In4ScAlAs4N2 in P3m1 by PBEsol -> crystal density 5.304 g/cm3, average nearest-neighbor distance 2.310 Å, a-axis lattice constant 3.978 Å, c-axis lattice parameter 19.62 Å, nearest-neighbor distance averaged over N atoms 1.945 Å, nearest-neighbor distance averaged over As atoms 2.532 Å
TaW$_3$ in R$\bar{3}$m by r2SCAN -> electronic DOS in a window of about ±0.2 eV centered on the Fermi energy 0.341 states/eV per atom, average v$_F$ 7.608 10⁵ m/s
MgZnSiO$_4$ in Imma, neutral missing O atom (V$_{\mathrm{O}}$) (next to 1 Mg, 1 Si and 2 Zn), 28-atom cell by HSEsol -> theoretical largest spacing between adjacent energy levels near the Fermi level 2.381 eV, theoretical energy gap between occupied and unoccupied states 2.381 eV
(111)-oriented NaTl-type LiZn surface in Fd$\bar{3}$m, 10.7 Å film by PBE -> γ$_{surf}$ 0.68 J m⁻²